{"compound": "wurtzite AlN", "space_group": "P63mc", "system": "Mg on Al's site next to Y on Al's site, charge +1, spin 1, about C1 symmetry, nucleus: Al with 4 N at 1.86 to 1.90 Å, 3.31 Å from the atom with the most spin", "method": "PBEsol on HSE06 geometries", "aluminum-27 nuclear quadrupole coupling eQV_zz/h [MHz]": 3.35, "spin density integrated over the atom's Voronoi cell [electrons]": -0.002}